## organosilicate glass (SiCOH) with CH3/Si = 1/3 (Si30C10O55H30 model), one Ne atom, at the bottleneck of one cell, in a ring of 11 Si and 11 O atoms, centered 1.74 Å from the nearest atom of the unperturbed glass, shortest contact Ne–H 2.16 Å
PBE0-D3(BJ) on r2SCAN+rVV10 geometries results
remark: not checked against measurements; the glass is a bond-switching model
overall permeation barrier along the optimal minimum-energy path (MEP) through the glass, referenced to the isolated gas species: 0.36 eV
bottleneck energy of the easiest diffusion path through the glass, relative to the most stable site: 0.43 eV

## rock salt AlN with Ca on 16.7% of the cation sites and Ta on 8.33% of the cation sites, stress-free, one quasi-random Al36Ca8Ta4N48 cell
r2SCAN results
remark: the same calculation in HSE06 missed its lab check
theoretical band gap (counting any defect levels): 1.8 eV

## thermal ALD of Al3Ta on Al-terminated Al3Ta(110) from TaCp(CO)4, then AlH3(N(CH3)3), doses: 10 Pa for 2 s then 100 Pa for 10 s, with 5 s purges
a mean-field microkinetic model on rev-vdW-DF2 (worse than guessing on published processes) results
remark: this model missed its lab check; the model has no sink for the precursor's carbon, so any that stays limits growth; saturation is unsure, as dense layers rebuild the surface; no growth of Al3Ta, with solid C favoured; that may be false, as this functional puts deposition too far uphill; the co-reactant alone keeps depositing its own metal; not yet steady
net Al GPC at 100 °C: 0.65 atoms/nm²
net Ta GPC at 100 °C: 0.00 atoms/nm²

## TaSi2 (P6222), W migration by the vacancy mechanism, on Ta's site, paired with a vacancy of Ta, rich limits set by the pure elements or spontaneous vacancies, ignoring other compounds
optB86b-vdW on r2SCAN geometries results
remark: the same calculation in r2SCAN missed its lab check; a lower path may be missing; diffusion in real samples may be far faster
Q with thermal equilibrium vacancies (Ta-rich limit): 8.52 eV
Q with thermal equilibrium vacancies (Si-rich limit): 7.15 eV

## GeF(NH2) + F⁻ channel of DEA to gaseous GeF2(NH2)
B2GP-PLYP-D3(BJ)//ωB97X-D3(BJ) results
remark: not checked against measurements
thermochemical threshold at 0 K: -0.24 eV

## InP, substitutional Er impurity at the In site
DD-RSH-CAM results
stable dopant charge state q (the only one): 0.00 e

## isolated system of one neutral carbon atom and one neutral calcium atom, energetically lowest electronic state obtained
scalar-relativistic r2SCAN results
E_HOMO at R = 0.35 Å: -4.11 eV
E_HOMO at R = 0.4 Å: -4.08 eV
E_HOMO at R = 0.45 Å: -4.27 eV
E_HOMO at R = 0.5 Å: -4.98 eV
E_HOMO at R = 0.6 Å: -5.59 eV
E_HOMO at R = 0.7 Å: -4.93 eV

## amorphous SiO2 with 4.1 OH per 100 Å² of surface, reaction [C2H3O2]* + Ru(dmbd)(CO)3 → [C2H3O2]Ru(dmbd)(CO)2* + CO (Ru(dmbd)(CO)3 = tricarbonyl(2,3-dimethylbutadiene)ruthenium) at a full inhibitor layer of acetic acid (bound by AcOH + OH* → C2H3O2* + H2O; 3.4 per nm²), less one molecule per cell,, surface cell area 1.45 nm²
HSE06-D3(BJ)//r2SCAN+rVV10 results
remark: not checked against measurements; an unconfirmed saddle; one patch of a glass that a learned potential made; the slab has a lower form
apparent activation energy relative to the separated reactants: 1.14 eV
Ea from the adsorbed state: 1.90 eV

## single Ru adatom at an A step (with a square microfacet), with Cu in every third site of its edge, of Ru(0001)
transition-state theory on r2SCAN+rVV10 with PBEsol's prefactor results
remark: this method missed its lab check on barriers; the slab's magnetism may be an artefact; the added element's arrangement is assumed
hop frequency per pathway for crossing the descending step at 25 °C: 0.0058 s⁻¹
hop frequency per pathway for crossing the descending step at 100 °C: 5.1 s⁻¹
hop frequency per pathway for crossing the descending step at 250 °C: 12000 s⁻¹
hop frequency per pathway for crossing the descending step at 400 °C: 840000 s⁻¹

## Cl transfer from adsorbed CH3Cl to the Ni/Si-terminated NiSi(010) surface (unit cell with b < a < c) to give CH3* and Cl*
harmonic transition-state theory on r2SCAN+rVV10//rev-vdW-DF2 results
remark: the same calculation in rev-vdW-DF2 missed its lab check on barriers
log10(kf/s⁻¹) at 200 °C: 8.2
log10(kf/s⁻¹) at 300 °C: 9.2
log10(kf/s⁻¹) at 400 °C: 9.9
log10 of the reverse rate constant in s⁻¹ at 300 °C, per site at unit coverages: -10.9
common logarithm of the reaction probability per molecule striking the surface from the gas at 300 °C: -2.1

## substrate-free Hf0.5Zr0.5O2 film 6 cation layers thick, cut parallel to the (001) plane of the tetragonal P42/nmc crystal, hkl relative to a 3.6 Å × 3.6 Å × 5.2 Å cell, alternating Hf and Zr cation planes, each surface covered with 2 HCl per 26 Å² cell
r2SCAN+rVV10 results
remark: not checked against measurements
average bond length in cation layer 1 from the surface (averaged over both surfaces): 2.172 Å
average bond length in cation layer 2 from the surface (averaged over both surfaces): 2.147 Å
average bond length in cation layer 3 from the surface (averaged over both surfaces): 2.149 Å

## gas-phase reaction SiMe2(OMe)2 + H2O → SiMe2(OH)(OMe) + MeOH
ωB97M-V//PBE0-D3(BJ) results
remark: not checked against measurements
reaction enthalpy at 298 K: 4.6 kJ mol⁻¹
reaction Gibbs free energy at 298 K and 1 bar: -1 kJ mol⁻¹
reaction Gibbs free energy at 500 K and 1 bar: -6 kJ mol⁻¹
reaction Gibbs free energy at 700 K and 1 bar: -12 kJ mol⁻¹

## H-covered Si(111), reaction Si2H6(g) + H* → Si2H5* + H2(g) (exchange with a surface group; the molecule's Si atom gives one of its own H atoms to the leaving group, and takes the surface's) at a surface Si atom, 1.15 nm² cell
r2SCAN+rVV10 results
remark: its k-points omit Γ, so the gap may be too wide
slab ε_LUMO referenced to the vacuum level (after the step, any evolved gas removed): -3.74 eV

## SrZn2 (Imma), DFT-r2SCAN optimised structure, a0 < c0 < b0
HSE06 results
areal ballistic conductance for transport normal to the (111) plane: 0.394 ×10¹⁵ S/m²

## gaseous Ge(OH)(OtBu), name: (tert-butoxo)(hydroxo)germanium
ωB97M-V without VV10//ωB97X-D3(BJ) results
remark: not checked against measurements
mean static electronic polarizability ⟨α⟩: 13.4 Å3

## gaseous Hf(NCO)⁻, triplet, anion of: (isocyanato)hafnium
PBE0-D3(BJ)//ωB97X-D3(BJ) results
remark: the singlet is spin-contaminated, so the true gap is probably about twice this
E(singlet) − E(triplet): 0.18 eV

## single Ru adatom on the Cu(111) surface whose outermost layer is one-quarter Pb
r2SCAN+rVV10 results
remark: functionals disagree on its spin; the added element's arrangement is assumed
d_min(adatom–Cu) at the saddle point of the lowest-energy hopping path: 2.31 Å
hTS of the easiest hop (zero at the clean surface's outermost atom): 0.99 Å
q_Bader at the saddle point of the easiest hop: -0.07 e
magnitude of the Hirshfeld atomic spin population N↑ − N↓ of the adatom at the easiest hop's saddle point: 1.96 Bohr magnetons

## a-InGaZnO (In:Ga:Zn = 2:1:1) with one O atom replaced by N, O site originally coordinated by Ga (1.87 Å) and two In (2.05 and 2.14 Å)
r2SCAN results
remark: a learned potential made the glass; not checked against measurements, and a related check on crystals missed; a single hole may be bound too weakly; one site in one model; the holes would rather be in the valence band
effective electron correlation energy (U): 1.07 eV

## dissociative electron capture by gaseous CCl2Br2 to give CCl2Br⁻ and atomic bromine
CCSD(T)//ωB97X-D3(BJ) results
remark: not checked against measurements
thermochemical threshold at 0 K: 0.07 eV

## a-In–Ga–Zn–O with cation ratio In:Ga:Zn = 2:3:1, O atom (neighbours Ga at 1.82 Å (which has 3 O), Ga at 2.10 Å (5 O), In at 2.30 Å (5 O), In at 2.35 Å (6 O); 3.01 Å from the defect) at an O vacancy (charge +1; the missing O was bonded to 1 In and 2 Ga; nearest metals Ga at 1.8 Å, In at 2.1 Å, Ga at 2.6 Å, Ga at 3.4 Å and Ga at 3.7 Å)
LAK on r2SCAN geometries results
remark: a learned potential made the glass; this form is never the stable one in HSE06
l = 0 component of the spin population in the atom's PAW augmentation sphere: 0.005 electrons
p component of the local spin magnetization in the PAW sphere: 0.055 electrons

## glassy InGaZnO4, O atom (bonded to 4 Zn; 2.89 Å from the defect) at an O vacancy (charge 0; the missing O was bonded to 1 Ga and 2 Zn; nearest metals Zn at 1.6 Å, Ga at 1.7 Å, Zn at 1.8 Å, Zn at 2.7 Å and Zn at 3.3 Å)
r2SCAN results
remark: such values missed their lab check; a learned potential made the glass
C_Q (e²qQ/h) of ¹⁷O: -1.46 MHz
EFG tensor asymmetry: 0.14

## clean W(100), one impact of a neutral 25 eV He atom, incident at 90° to the surface plane, undeflected path 1.41 Å from one W and 1.74 Å from a second, both in the topmost layer, target temperature 0 K, depth increasing inward from the highest host atom
r2SCAN molecular dynamics results
remark: one trajectory, not a mean
increase in potential energy at t = 0.4 fs: 0.05 eV
increase in potential energy at t = 2.3 fs: 0.19 eV
increase in potential energy at t = 4.1 fs: 0.55 eV
increase in potential energy at t = 6 fs: 1.46 eV
increase in potential energy at t = 8 fs: 4.03 eV
increase in potential energy at t = 10.1 fs: 6.89 eV

## gas-phase MgBr(NH2) fragmenting into Mg(NH2) and atomic bromine
r2SCAN-D4//ωB97X-D3(BJ) results
remark: not checked against measurements
0 K bond dissociation energy: 4.21 eV

## monoclinic zirconia (P21/c), Cu-for-Zr substitution (CuZr), charge +2, spin 3/2, about C1 symmetry, nucleus: O with 3 Zr at 2.19 to 2.27 Å, 6.23 Å from the atom with the most spin
r2SCAN on HSE06 geometries results
remark: a lower, rearranged state exists; the ground state is unsure; in a test radical the isotropic part was over 25% off the all-electron value
¹⁷O A_iso: -27.3 MHz
¹⁷O anisotropic HFCC A_aniso (A∥ = A_iso + 2A_aniso): -34.4 MHz

## SiF-covered Si-terminated C54-TiSi2(111), supercell area of 1.36 nm²
optB88-vdW//rev-vdW-DF2 results
remark: not checked against measurements; the surface itself rearranges; lies above a mixture of thinner and denser layers in rev-vdW-DF2
coverage-dependent average formation energy per adsorbate, θ = 2.9 nm⁻², relative to HF, SiH4 and H2 in the gas phase: -1.36 eV
coverage-dependent average formation energy per adsorbate, θ = 10.3 nm⁻², relative to HF, SiH4 and H2 in the gas phase: -1.27 eV

## the gas-phase dissociative electron attachment e⁻ + IrCl2 → IrCl + Cl⁻
r2SCAN-D4//ωB97X-D3(BJ) results
remark: not checked against measurements
thermochemical threshold at 0 K: 0.61 eV

## Cu3Pt (Pm-3m), (001) antiphase boundary, displacement vector 1/2[110]
RPBE on r2SCAN geometries results
remark: the same calculation in r2SCAN missed its lab check
planar fault energy: -13.8 mJ/m²

## N vacancy in the near-interface region of a SiO2/Si3N4 heterostructure, 3.1 Å into a-Si3N4 from interface 1, 3 Si neighbors (EF = E_VBM of a-Si3N4, μ set by N2 molecules)
HISS results
remark: one site in one model; a nearby site is lower; a lower state of another sort isn't counted; not checked against measurements
ΔEf, charge state -2: 12.11 eV

## the reactant complex of the gas-phase oxidative addition CoCp(CO) + CH3CH2I → Co(C2H5)CpI(CO), triplet
PBE0-D3(BJ)//ωB97X-D3(BJ) results
remark: not checked against measurements
enthalpy change from the free reactants at 298 K: -32.7 kJ mol⁻¹

## Rh-rich 1/2[1 -1 1](1 0 0) APB in CsCl-type RhAl
r2SCAN results
r_max of the interstitial voids (to the nearest nucleus): 1.77 Å

## clean Co(0001), HfCl4 adsorbed on a full inhibitor layer of bis(dimethylamino)dimethylsilane (bound by SiMe2(NMe2)2 → SiC6H17N2* + ½ H2; 0.7 per nm²), surface cell area 1.47 nm²
rev-vdW-DF2//r2SCAN+rVV10 results
remark: not checked against measurements
E_ads of the molecule (negative = bound): -2.03 eV

## clean W-terminated WC(0001) surface with an adsorbed Cu_2 cluster, lowest-energy structure found, unreacted with the surface
PBEsol results
remark: the same calculation in r2SCAN+rVV10 missed its lab check
per-atom dissociation energy of the supported cluster into isolated adatoms: 0.04 eV
dissociation energy for loss of one atom as an isolated adatom: 0.09 eV
ΔE per atom relative to bulk metal: 0.28 eV
energy released per atom on forming the adsorbed cluster from free gas-phase atoms (positive if exothermic): 3.79 eV